DFT results

V_O–2H complex near the interface of a-HfO₂ on a-InGaZn₄O₇, 6.7 Å into the amorphous InGaZn4O7 from interface 1
functional: TASK
remark: one site in one model; shallow levels aren't counted; the passivant doesn't stay bonded at the defect; includes a wider rearrangement of the stack
stable charge state at the a-InGaZn₄O₇ VBM: 4 e
stable charge state with the Fermi level at the conduction band minimum of a-InGaZn₄O₇: 2 e